Computed values

1. a-InGaZnO (In:Ga:Zn = 4:1:1), O atom (bonded to 3 In and 1 Ga; 2.79 Å from the defect) at an O vacancy (charge 0; the missing O was bonded to 4 In; nearest metals In at 1.7 Å, In at 1.9 Å, In at 2.4 Å, In at 2.7 Å and In at 3.5 Å): LAK on r2SCAN geometries (remark: such values missed their lab check; a learned potential made the glass) nuclear quadrupole coupling constant C_Q of ¹⁷O 3.83 MHz
2. amorphous In-Ga-Zn oxide (In:Ga:Zn = 2:1:2), O atom (bonded to 1 In and 3 Zn; 3.14 Å from the defect) at interstitial H (charge -1; as H on metal; nearest metals Zn at 1.7 Å, In at 1.8 Å, In at 2.4 Å, In at 3.1 Å and Zn at 3.6 Å): r2SCAN meta-GGA (remark: such values missed their lab check; a learned potential made the glass; usually not the lowest form at this charge; the sign means little, as η is near 1) nuclear quadrupole coupling constant C_Q of ¹⁷O -2.62 MHz, η (EFG) 0.98
3. glassy InGaZnO₄, O atom (bonded to 1 In, 1 Ga and 2 Zn; 3.21 Å from the defect) at an O vacancy (charge +2; the missing O was bonded to 2 Ga and 1 Zn; nearest metals Ga at 2.1 Å, Zn at 2.2 Å, Ga at 2.6 Å, Zn at 3.0 Å and In at 3.2 Å): r2SCAN meta-GGA (remark: such values missed their lab check; a learned potential made the glass) nuclear quadrupole coupling constant C_Q of ¹⁷O -2.82 MHz, η (EFG) 0.30
4. a-InGaZnO (In:Ga:Zn = 1:3:2), O atom (bonded to 1 In and 3 Zn at 2.02 to 2.04 Å), sample 7, generated by quenching, no defect introduced: LAK on r2SCAN geometries (remark: such values missed their lab check; a learned potential made the glass) nuclear quadrupole coupling constant C_Q of ¹⁷O -2.19 MHz
5. a-InGaZnO (In:Ga:Zn = 3:1:2), O atom (bonded to 3 In and 1 Zn at 2.04 to 2.34 Å), sample 5, generated by quenching, no defect introduced: r2SCAN meta-GGA (remark: such values missed their lab check; a learned potential made the glass) nuclear quadrupole coupling constant C_Q of ¹⁷O -2.86 MHz, η (EFG) 0.75
6. a-InGaZnO (In:Ga:Zn = 1:3:6), O atom (bonded to 2 Ga and 1 Zn; 3.89 Å from the defect) at interstitial H (charge -1; as H on metal; nearest metals Zn at 1.7 Å, In at 1.8 Å, In at 2.7 Å, Zn at 3.3 Å and In at 3.4 Å): LAK on r2SCAN geometries (remark: such values missed their lab check; a learned potential made the glass; usually not the lowest form at this charge) nuclear quadrupole coupling constant C_Q of ¹⁷O 4.90 MHz
7. amorphous In-Zn-O with In:Zn = 5:1, O atom (bonded to 3 In; 3.63 Å from the defect) at an O vacancy (charge +2; the missing O was bonded to 3 In and 1 Zn; nearest metals Zn at 2.5 Å, In at 2.6 Å, In at 2.7 Å, In at 2.7 Å and In at 3.0 Å): r2SCAN meta-GGA (remark: such values missed their lab check; a learned potential made the glass) nuclear quadrupole coupling constant C_Q of ¹⁷O 5.44 MHz, η (EFG) 0.57
8. a-InGaZnO (In:Ga:Zn = 2:1:3), O atom (bonded to 2 In and 1 Ga; 3.78 Å from the defect) at interstitial H (charge +1; as a hydroxyl; nearest metals Zn at 2.5 Å, In at 2.7 Å, In at 2.7 Å, In at 2.7 Å and Zn at 2.9 Å): LAK on r2SCAN geometries (remark: such values missed their lab check; a learned potential made the glass; includes a lasting rearrangement of the glass) nuclear quadrupole coupling constant C_Q of ¹⁷O 4.17 MHz
9. amorphous In-Ga-Zn oxide (In:Ga:Zn = 1:2:1), O atom (bonded to 2 Ga and 1 Zn; 3.06 Å from the defect) at an O vacancy (charge 0; the missing O was bonded to 1 In, 1 Ga and 1 Zn; nearest metals Ga at 1.6 Å, Zn at 1.8 Å, In at 2.0 Å, Zn at 3.4 Å and Ga at 3.5 Å): r2SCAN meta-GGA (remark: such values missed their lab check; a learned potential made the glass) nuclear quadrupole coupling constant C_Q of ¹⁷O 5.22 MHz, η (EFG) 0.35
10. amorphous In-Ga-Zn oxide (In:Ga:Zn = 1:4:1), O atom (bonded to 1 In and 2 Ga; 3.00 Å from the defect) at interstitial H (charge +1; as a hydroxyl; nearest metals Ga at 2.5 Å, Ga at 2.5 Å, Ga at 2.7 Å, Ga at 2.7 Å and Ga at 2.8 Å): HSE06 on r2SCAN geometries (remark: such values missed their lab check; a learned potential made the glass) nuclear quadrupole coupling constant C_Q of ¹⁷O 5.78 MHz
11. a-InGaZnO (In:Ga:Zn = 2:1:1), O atom (bonded to 1 In and 3 Zn; to 1 In, 1 Ga and 2 Zn without the defect; 3.02 Å from the defect) at an O vacancy holding one H (charge +1; as H on metal; the missing O was bonded to 1 In, 1 Ga and 1 Zn; nearest metals Zn at 1.7 Å, In at 2.1 Å, Ga at 2.5 Å, Ga at 3.0 Å and Zn at 3.6 Å): HSE06 on r2SCAN geometries (remark: such values missed their lab check; a learned potential made the glass; includes a lasting rearrangement of the glass) nuclear quadrupole coupling constant C_Q of ¹⁷O 3.67 MHz
12. amorphous In-Zn-O with In:Zn = 1:1, O atom (bonded to 4 In; 2.64 Å from the defect) at an O vacancy holding two H (charge 0; as two H on metals; the missing O was bonded to 3 In and 1 Zn; nearest metals Zn at 1.9 Å, In at 2.1 Å, In at 2.2 Å, In at 2.7 Å and Zn at 3.2 Å): HSE06 on r2SCAN geometries (remark: such values missed their lab check; a learned potential made the glass; the sign means little, as η is near 1) nuclear quadrupole coupling constant C_Q of ¹⁷O -1.53 MHz
13. a-InGaZnO (In:Ga:Zn = 4:2:3), O atom (bonded to 4 In at 2.19 to 2.29 Å), sample 1, generated by quenching, no defect introduced: r2SCAN with semicore states (remark: such values missed their lab check; a learned potential made the glass) nuclear quadrupole coupling constant C_Q of ¹⁷O 1.87 MHz
14. amorphous In-Zn-O with In:Zn = 1:5, O atom (bonded to 1 In and 3 Zn; 3.88 Å from the defect) at interstitial H (charge +1; as a hydroxyl; nearest metals Zn at 2.4 Å, Zn at 2.4 Å, Zn at 2.6 Å, Zn at 2.7 Å and Zn at 2.7 Å): r2SCAN meta-GGA (remark: such values missed their lab check; a learned potential made the glass) nuclear quadrupole coupling constant C_Q of ¹⁷O -2.94 MHz, η (EFG) 0.29
15. a-InGaZnO (In:Ga:Zn = 2:2:1), O atom (bonded to 1 In, 2 Ga and 1 Zn; 3.75 Å from the defect) at interstitial H (charge +1; as a hydroxyl; nearest metals Zn at 2.4 Å, Zn at 2.4 Å, In at 2.7 Å, In at 3.4 Å and Ga at 3.5 Å): LAK on r2SCAN geometries (remark: such values missed their lab check; a learned potential made the glass) nuclear quadrupole coupling constant C_Q of ¹⁷O 2.65 MHz
16. amorphous In-Ga-O with In:Ga = 3:1, O atom (bonded to 1 In and 2 Ga; 2.64 Å from the defect) at interstitial H (charge +1; as a hydroxyl; nearest metals In at 2.4 Å, Ga at 2.6 Å, In at 2.7 Å, In at 2.9 Å and Ga at 3.2 Å): HSE06 on r2SCAN geometries (remark: such values missed their lab check; a learned potential made the glass) nuclear quadrupole coupling constant C_Q of ¹⁷O 6.46 MHz